Computed values

With r²SCAN+U, we obtain for triclinic Mn₃P₄O₁₄ (space group P1̄, triclinic) a formation energy of -2.3 eV/atom.

With r²SCAN, we obtain for monoclinic HfPb₃Li₂S₆ (space group C2/m, monoclinic) a mean electron effective mass of 0.83 m_e.